First-principles data

Within RPBE, an isolated Nb adatom at the B-type step (triangular microfacet) on Cu(111) (remark: the same calculation in r2SCAN+rVV10 missed its lab check on barriers; the adatom is metastable, as it's lower once it enters or rearranges the surface; functionals disagree on its spin) is found to have an activation energy for adatom hopping along the foot of the step of 0.193 eV, a step-edge crossing barrier for a downward hop, referenced to the adatom at the upper edge of 0.804 eV and a downhill exchange barrier at the step, from the upper edge of 0.007 eV.
a single Hf adatom at a close-packed step on the Ag(100) surface was studied in GGA-PBEsol (remark: the same calculation in r2SCAN+rVV10 missed its lab check on barriers; the adatom is metastable, as it's lower once it enters or rearranges the surface; it may sink or react before it hops), where its activation energy for adatom hopping along the foot of the step equals 0.525 eV, its step-edge crossing barrier for a downward hop, referenced to the adatom at the upper edge equals 1.342 eV and its downhill exchange barrier at the step, from the upper edge equals 0.181 eV.